Calculated properties

SrAs2Se2S2 (P1) / GGA-PBEsol (remark: doubtful) / static dielectric constant 21.2
Cu2GaTlS4 (I-42m) / MVS / computed lowest direct bandgap 0.304 eV
LiBSe2 (I-42d) / rMGGAC / computed band-gap energy 2.84 eV
sulfur dioxide (C2/c) / HSE06+D3(BJ) (remark: doubtful: it relaxed to a cell whose proportions differ from the given one's by over 8%) / computed band-gap energy 4.30 eV
BiCdSr2Sb (Cmc21) / GGA-PBEsol / Debye temperature (elastic) 177.7 K
NbTaN2 (Pmma) / GGA-PBEsol / atomic volume 10.4 Å^3/atom
ZnW6Si (Pm-3) / r²SCAN / formation enthalpy 0.04 eV per atom
AlIrCoTi (Pmmm) / GGA-PBEsol / N(E) within ~0.2 eV of E_F 0.577 states/eV per atom / ⟨v_F⟩ 3.087 10⁵ m/s / spin polarization around the Fermi energy 29.53 % / G_VRH 90.15 GPa / VRH Young's modulus 237.2 GPa / largest local spin magnetic moment μ_spin 0.790 μ_B
Al2NiRu (Cmmm) / GGA-PBEsol / N(E) within ~0.2 eV of E_F 0.240 states/eV per atom / G_VRH 115.7 GPa / VRH Young's modulus 290.0 GPa / polycrystalline Poisson's ratio ν (Hill average) 0.254 / longitudinal wave speed c_L in a polycrystal 7.019 km/s / transverse wave speed c_T in a polycrystalline solid 4.033 km/s
Rh2TaB4 (Immm), under uniaxial strain of +0.75% in the [001] direction / GGA-PBEsol / atomic volume 9.4 Å^3/atom
ScGd3O (Pm-3m), (001)-plane biaxial strain: -2.4% / r²SCAN (remark: not the ground state) / softest optical mode frequency at q = 0 (negative if unstable) 80.99 1/cm
NbTiC (Cm) / BLYP / N(E) within ~0.4 eV of E_F 0.767 states/eV per atom
B4P2AsSb (P-4m2) / TM / computed band-gap energy 0.59 eV
Zn2AgNiSr (Cmcm) / LDA / atomic volume 18.2 Å^3/atom
AgCu2Au (Pmmm) / HSE06 (remark: doubtful: it includes the strain energy of another functional's geometry) / formation enthalpy -0.01 eV per atom
PdZnTi4 (Cmmm) / PET-OMat-S (machine-learned potential) / formation enthalpy -0.31 eV per atom
Cr4SeS7 (Cm) / r²SCAN+rVV10 / formation enthalpy -0.71 eV per atom
LuLaS2F2 (C2/m) / r²SCAN+D4 / m_e* 0.47 mₑ
GaW2Ta (P4/mmm) / HSE06 / elastic stiffness constant C13 163.6 GPa / elastic stiffness constant C33 460.8 GPa / elastic stiffness constant C44 112.1 GPa / polycrystalline Poisson's ratio ν (Hill average) 0.300 / longitudinal wave speed c_L in a polycrystal 4.945 km/s / transverse wave speed c_T in a polycrystalline solid 2.642 km/s
AlIn2BAs4 (Amm2), P = 3 GPa / PET-OMAD-S (machine-learned potential) (remark: without LO-TO splitting) / maximum zone-center phonon frequency (no LO-TO splitting) 557 1/cm
GaInSbN (P4/nmm) / BLYP / computed band-gap energy 0.00 eV
Cd3MgTe4 (Pmm2) / r²SCAN / atomic volume 34.9 Å^3/atom
AlIn3As2Sb2 (Cmm2) / r²SCAN (remark: without LO-TO splitting) / maximum zone-center phonon frequency (no LO-TO splitting) 307 1/cm
Fe2TiSi (Fm-3m) / HSE06 (remark: without LO-TO splitting) / maximum zone-center phonon frequency (no LO-TO splitting) 352 1/cm